Computed values

crystal & space group & case & functional & remark & rate of change of the diffusion barrier with equibiaxial tensile strain in the (001) plane [meV/%] & minimum strain derivative of the migration barrier over orientations, uniaxial stress along [100] (tensile strain positive) [meV/%] & upper limit over orientations of the slope of hopping barrier versus tensile strain, uniaxial loading along [100] [meV/%] \\
\hline
alpha-Al2O3 & R-3c & Co migration by the interstitial mechanism, path: the lowest for long-range travel along one line, charge +3 & HSE06 hybrid DFT & a change of spin could lower the barrier; the supercell may bias an open shell's anisotropy; not checked against measurements & -138 & -67 & -37 \\